DFT results

antipolar Pbca phase of HfO₂ with Y and Nb substituted on 12.5% and 12.5% of the cation sites, respectively, stress-free, one quasi-random Hf24Y4Nb4O64 cell by GGA-PBEsol (remark: not checked against measurements) → shortest lattice parameter of the pseudocubic cell 5.010 Å, intermediate pseudocubic lattice parameter 5.069 Å, longest pseudocubic lattice parameter 5.229 Å